Relaxed structures from a DFT study of the reaction WF6 → WF5* + F* (dissociative adsorption) on bare Nb(110)

They can include metastable forms and reference structures, such as a clean host or a free molecule. Learned potentials proposed many of the starting structures, and made any amorphous part.

A slab (F6Nb64W), relaxed in r2SCAN+rVV10 with the first 32 atoms held:
71
Lattice="11.4108 0 0 -3.8036 10.7582 0 0 0 25" pbc="T T F"
Nb 0.951 1.345 6
Nb 3.804 1.345 6
Nb 6.656 1.345 6
Nb 9.509 1.345 6
Nb 0 4.034 6
Nb 2.853 4.034 6
Nb 5.705 4.034 6
Nb 8.558 4.034 6
Nb -0.951 6.724 6
Nb 1.902 6.724 6
Nb 4.755 6.724 6
Nb 7.607 6.724 6
Nb -1.902 9.413 6
Nb 0.951 9.413 6
Nb 3.804 9.413 6
Nb 6.656 9.413 6
Nb 0 0 8.329
Nb 2.853 0 8.329
Nb 5.705 0 8.329
Nb 8.558 0 8.329
Nb -0.951 2.69 8.329
Nb 1.902 2.69 8.329
Nb 4.755 2.69 8.329
Nb 7.607 2.69 8.329
Nb -1.902 5.379 8.329
Nb 0.951 5.379 8.329
Nb 3.804 5.379 8.329
Nb 6.656 5.379 8.329
Nb -2.853 8.069 8.329
Nb 0 8.069 8.329
Nb 2.853 8.069 8.329
Nb 5.705 8.069 8.329
Nb 0.002 4.033 10.645
Nb 8.562 4.039 10.64
Nb -0.948 6.722 10.642
Nb 1.904 6.723 10.645
Nb 7.609 6.717 10.639
Nb -1.895 9.414 10.639
Nb 0.948 9.409 10.64
Nb 0.955 1.344 10.659
Nb 3.817 1.345 10.691
Nb 9.489 1.347 10.679
Nb 6.637 1.358 10.748
Nb 2.857 4.031 10.665
Nb 5.709 4.022 10.69
Nb 4.757 6.72 10.659
Nb 3.795 9.431 10.679
Nb 6.659 9.412 10.657
Nb 2.846 0.002 12.85
Nb 6.652 5.383 12.85
Nb -0.946 2.699 12.87
Nb 1.874 2.722 12.894
Nb 0.917 5.404 12.891
Nb 3.764 5.393 12.894
Nb 9.509 5.366 12.87
Nb -2.837 8.057 12.88
Nb 0.013 8.073 12.87
Nb 2.845 8.062 12.87
Nb 5.744 8.054 12.895
Nb -3.776 10.725 12.894
Nb 4.828 10.706 12.884
Nb 7.671 2.745 13.041
Nb 1.872 10.682 13.039
Nb 4.653 2.761 13.069
F 5.93 0.274 15.172
F 7.433 2.382 15.171
F 4.915 2.568 15.242
W 6.137 1.714 16.504
F 7.485 0.727 17.271
F 6.242 3.269 17.5
F 4.755 1.084 17.567

A slab (F6Nb64W, net moment 1.3 μB), relaxed in r2SCAN+rVV10 with the first 32 atoms held:
71
Lattice="11.4108 0 0 -3.8036 10.7582 0 0 0 25" pbc="T T F"
Nb 0.951 1.345 6
Nb 3.804 1.345 6
Nb 6.656 1.345 6
Nb 9.509 1.345 6
Nb 0 4.034 6
Nb 2.853 4.034 6
Nb 5.705 4.034 6
Nb 8.558 4.034 6
Nb -0.951 6.724 6
Nb 1.902 6.724 6
Nb 4.755 6.724 6
Nb 7.607 6.724 6
Nb -1.902 9.413 6
Nb 0.951 9.413 6
Nb 3.804 9.413 6
Nb 6.656 9.413 6
Nb 0 0 8.329
Nb 2.853 0 8.329
Nb 5.705 0 8.329
Nb 8.558 0 8.329
Nb -0.951 2.69 8.329
Nb 1.902 2.69 8.329
Nb 4.755 2.69 8.329
Nb 7.607 2.69 8.329
Nb -1.902 5.379 8.329
Nb 0.951 5.379 8.329
Nb 3.804 5.379 8.329
Nb 6.656 5.379 8.329
Nb -2.853 8.069 8.329
Nb 0 8.069 8.329
Nb 2.853 8.069 8.329
Nb 5.705 8.069 8.329
Nb 0.003 4.032 10.644
Nb 8.561 4.039 10.636
Nb -0.949 6.721 10.643
Nb 1.904 6.721 10.644
Nb 7.608 6.718 10.639
Nb -1.896 9.415 10.639
Nb 0.948 9.409 10.637
Nb 0.955 1.343 10.66
Nb 3.819 1.344 10.69
Nb 9.486 1.348 10.68
Nb 2.859 4.029 10.665
Nb 5.711 4.021 10.69
Nb 4.757 6.72 10.661
Nb 3.793 9.433 10.68
Nb 6.657 9.413 10.658
Nb 6.634 1.36 10.755
Nb 2.848 0.002 12.84
Nb 6.652 5.381 12.845
Nb -0.947 2.699 12.863
Nb 1.879 2.723 12.892
Nb 0.917 5.402 12.89
Nb 3.763 5.388 12.892
Nb 9.508 5.362 12.866
Nb -2.839 8.059 12.881
Nb 0.016 8.073 12.867
Nb 2.842 8.065 12.866
Nb 5.746 8.058 12.895
Nb -3.779 10.722 12.895
Nb 4.823 10.707 12.886
Nb 4.657 2.762 13.085
Nb 7.675 2.758 13.066
Nb 1.864 10.673 13.06
F 5.92 0.262 15.157
F 7.467 2.375 15.153
F 4.915 2.557 15.229
W 6.146 1.712 16.532
F 7.472 0.628 17.209
F 6.167 3.33 17.425
F 4.886 1.075 17.75

A slab (F6Nb64W), relaxed in r2SCAN+rVV10 with the first 32 atoms held:
71
Lattice="11.4108 0 0 -3.8036 10.7582 0 0 0 25" pbc="T T F"
Nb 0.951 1.345 6
Nb 3.804 1.345 6
Nb 6.656 1.345 6
Nb 9.509 1.345 6
Nb 0 4.034 6
Nb 2.853 4.034 6
Nb 5.705 4.034 6
Nb 8.558 4.034 6
Nb -0.951 6.724 6
Nb 1.902 6.724 6
Nb 4.754 6.724 6
Nb 7.607 6.724 6
Nb -1.902 9.413 6
Nb 0.951 9.413 6
Nb 3.804 9.413 6
Nb 6.656 9.413 6
Nb 0 0 8.329
Nb 2.853 0 8.329
Nb 5.705 0 8.329
Nb 8.558 0 8.329
Nb -0.951 2.69 8.329
Nb 1.902 2.69 8.329
Nb 4.754 2.69 8.329
Nb 7.607 2.69 8.329
Nb -1.902 5.379 8.329
Nb 0.951 5.379 8.329
Nb 3.804 5.379 8.329
Nb 6.656 5.379 8.329
Nb -2.853 8.069 8.329
Nb 0 8.069 8.329
Nb 2.853 8.069 8.329
Nb 5.705 8.069 8.329
Nb -0.016 4.044 10.64
Nb 8.566 4.044 10.636
Nb -0.956 6.736 10.629
Nb 1.905 6.727 10.637
Nb 4.763 6.724 10.645
Nb 7.612 6.73 10.624
Nb -1.881 9.423 10.646
Nb 0.942 9.397 10.624
Nb 6.669 9.413 10.64
Nb 6.669 1.346 10.714
Nb 9.516 1.333 10.674
Nb 0.949 1.357 10.692
Nb 3.808 1.35 10.716
Nb 2.825 4.049 10.699
Nb 5.72 4.022 10.706
Nb 3.815 9.407 10.685
Nb -0.956 2.741 12.912
Nb 7.714 2.726 12.92
Nb 1.775 2.804 12.934
Nb 9.484 5.423 12.893
Nb 0.853 5.452 12.902
Nb 3.724 5.47 12.892
Nb 6.676 5.458 12.884
Nb 2.924 7.973 12.892
Nb 5.787 8.038 12.907
Nb -2.792 8.073 12.873
Nb 0.021 8.088 12.883
Nb 4.873 10.685 12.912
Nb 7.564 10.742 12.866
Nb 4.804 2.794 12.993
Nb -0.886 10.739 12.972
Nb 1.861 10.678 12.972
F 2.748 1.528 14.473
F 6.317 2.748 14.629
F 6.36 0.101 14.961
W 4.822 1.369 15.38
F 4.074 3.026 15.861
F 3.745 0.143 16.248
F 6.015 1.569 16.821

A slab (F6Nb64W), relaxed in r2SCAN+rVV10 with the first 32 atoms held:
71
Lattice="11.4108 0 0 -3.8036 10.7582 0 0 0 25" pbc="T T F"
Nb 0.951 1.345 6
Nb 3.804 1.345 6
Nb 6.656 1.345 6
Nb 9.509 1.345 6
Nb 0 4.034 6
Nb 2.853 4.034 6
Nb 5.705 4.034 6
Nb 8.558 4.034 6
Nb -0.951 6.724 6
Nb 1.902 6.724 6
Nb 4.755 6.724 6
Nb 7.607 6.724 6
Nb -1.902 9.413 6
Nb 0.951 9.413 6
Nb 3.804 9.413 6
Nb 6.656 9.413 6
Nb 0 0 8.329
Nb 2.853 0 8.329
Nb 5.705 0 8.329
Nb 8.558 0 8.329
Nb -0.951 2.69 8.329
Nb 1.902 2.69 8.329
Nb 4.755 2.69 8.329
Nb 7.607 2.69 8.329
Nb -1.902 5.379 8.329
Nb 0.951 5.379 8.329
Nb 3.804 5.379 8.329
Nb 6.656 5.379 8.329
Nb -2.853 8.069 8.329
Nb 0 8.069 8.329
Nb 2.853 8.069 8.329
Nb 5.705 8.069 8.329
Nb 6.598 1.238 10.57
Nb 8.629 4.127 10.579
Nb -0.941 6.742 10.639
Nb 9.543 1.334 10.667
Nb 0.961 1.365 10.697
Nb 3.786 1.352 10.729
Nb -0.011 4.049 10.675
Nb 2.82 4.038 10.7
Nb 5.678 4.061 10.669
Nb 1.901 6.726 10.668
Nb 4.765 6.728 10.665
Nb 7.613 6.736 10.664
Nb -1.895 9.421 10.651
Nb 0.947 9.418 10.675
Nb 3.817 9.379 10.672
Nb 6.668 9.402 10.671
Nb 7.55 2.618 12.481
Nb -3.752 10.743 12.823
Nb 0.835 5.415 12.901
Nb 3.775 5.405 12.878
Nb 9.492 5.402 12.937
Nb -2.788 8.048 12.876
Nb 5.781 8.025 12.933
Nb 0.032 8.116 12.908
Nb 2.884 8.114 12.866
Nb 2.941 0.014 12.962
Nb 1.792 2.765 12.99
Nb 6.639 5.399 13.024
Nb 10.433 2.728 13.089
Nb 4.683 2.838 13.127
Nb 2.023 10.748 13.103
Nb 4.844 10.7 13.064
F 3.207 1.68 14.359
W 7.432 2.313 14.842
F 7.474 4.406 14.882
F 9.391 2.882 15.045
F 8.528 0.618 15.098
F 6.158 0.661 15.066
F 5.549 2.94 15.154

A slab (F6Nb64W), relaxed in r2SCAN+rVV10 with the first 32 atoms held:
71
Lattice="11.4108 0 0 -3.8036 10.7582 0 0 0 25" pbc="T T F"
Nb 0.951 1.345 6
Nb 3.804 1.345 6
Nb 6.656 1.345 6
Nb 9.509 1.345 6
Nb 0 4.034 6
Nb 2.853 4.034 6
Nb 5.705 4.034 6
Nb 8.558 4.034 6
Nb -0.951 6.724 6
Nb 1.902 6.724 6
Nb 4.755 6.724 6
Nb 7.607 6.724 6
Nb -1.902 9.413 6
Nb 0.951 9.413 6
Nb 3.804 9.413 6
Nb 6.656 9.413 6
Nb 0 0 8.329
Nb 2.853 0 8.329
Nb 5.705 0 8.329
Nb 8.558 0 8.329
Nb -0.951 2.69 8.329
Nb 1.902 2.69 8.329
Nb 4.755 2.69 8.329
Nb 7.607 2.69 8.329
Nb -1.902 5.379 8.329
Nb 0.951 5.379 8.329
Nb 3.804 5.379 8.329
Nb 6.656 5.379 8.329
Nb -2.853 8.069 8.329
Nb 0 8.069 8.329
Nb 2.853 8.069 8.329
Nb 5.705 8.069 8.329
Nb -0.949 6.721 10.607
Nb 1.905 6.715 10.633
Nb 4.737 6.717 10.618
Nb 7.589 6.734 10.649
Nb -1.903 9.406 10.623
Nb 0.949 9.427 10.646
Nb 0.948 1.342 10.658
Nb 3.813 1.349 10.723
Nb 9.518 1.346 10.708
Nb 6.683 1.351 10.678
Nb -0.011 4.036 10.653
Nb 2.85 4.015 10.689
Nb 5.698 4.021 10.713
Nb 8.546 4.032 10.675
Nb 3.806 9.408 10.661
Nb 6.645 9.422 10.67
Nb -0.018 7.997 12.833
Nb 2.882 8.028 12.838
Nb -0.858 2.658 12.868
Nb 1.805 2.756 12.937
Nb -1.91 5.424 12.911
Nb 0.908 5.403 12.916
Nb 3.691 5.424 12.895
Nb 6.467 5.473 12.867
Nb 5.71 8.025 12.906
Nb -2.807 8.088 12.857
Nb -3.729 10.683 12.863
Nb 1.923 10.716 12.922
Nb 2.811 0.004 12.957
Nb 7.681 2.71 13.056
Nb 4.778 10.658 13.114
Nb 4.782 2.684 13.178
F 7.961 4.751 14.232
F 3.101 1.636 14.333
W 6.725 1.245 14.983
F 1.591 10.52 15.115
F 8.149 2.566 15.291
F 4.444 10.737 15.252
F 5.282 2.505 15.397

A slab (F6Nb64W), relaxed in r2SCAN+rVV10 with the first 32 atoms held:
71
Lattice="11.4108 0 0 -3.8036 10.7582 0 0 0 25" pbc="T T F"
Nb 0.951 1.345 6
Nb 3.804 1.345 6
Nb 6.656 1.345 6
Nb 9.509 1.345 6
Nb 0 4.034 6
Nb 2.853 4.034 6
Nb 5.705 4.034 6
Nb 8.558 4.034 6
Nb -0.951 6.724 6
Nb 1.902 6.724 6
Nb 4.754 6.724 6
Nb 7.607 6.724 6
Nb -1.902 9.413 6
Nb 0.951 9.413 6
Nb 3.804 9.413 6
Nb 6.656 9.413 6
Nb 0 0 8.329
Nb 2.853 0 8.329
Nb 5.705 0 8.329
Nb 8.558 0 8.329
Nb -0.951 2.69 8.329
Nb 1.902 2.69 8.329
Nb 4.754 2.69 8.329
Nb 7.607 2.69 8.329
Nb -1.902 5.379 8.329
Nb 0.951 5.379 8.329
Nb 3.804 5.379 8.329
Nb 6.656 5.379 8.329
Nb -2.853 8.069 8.329
Nb 0 8.069 8.329
Nb 2.853 8.069 8.329
Nb 5.705 8.069 8.329
Nb 0.007 4.04 10.628
Nb -0.936 6.719 10.641
Nb 7.602 6.715 10.642
Nb -1.907 9.426 10.616
Nb 3.82 9.415 10.621
Nb 6.647 9.439 10.637
Nb 6.657 1.344 10.706
Nb 0.943 1.363 10.653
Nb 3.822 1.359 10.682
Nb 9.482 1.381 10.687
Nb 2.863 4.024 10.704
Nb 5.682 4.019 10.691
Nb 8.542 4.034 10.693
Nb 1.938 6.7 10.687
Nb 4.767 6.724 10.677
Nb 0.974 9.4 10.662
Nb -1.829 5.345 12.842
Nb 5.693 8.134 12.849
Nb -2.815 8.172 12.818
Nb 0.006 0.03 12.914
Nb 2.811 0.002 12.891
Nb -0.924 2.7 12.904
Nb 1.802 2.763 12.853
Nb 0.884 5.419 12.907
Nb 6.684 5.43 12.918
Nb 0.01 8.046 12.856
Nb 2.879 8.092 12.908
Nb 2.085 10.663 12.864
Nb 4.849 10.713 12.917
Nb 4.711 2.659 13.128
Nb 7.551 2.727 13.215
Nb 3.83 5.419 13.164
F 4.367 0.624 14.211
W 5.759 4.191 15.064
F 6.926 5.818 15.062
F 4.141 5.385 15.247
F 4.396 2.791 15.313
F 7.371 3.003 15.312
F 5.864 4.314 16.98
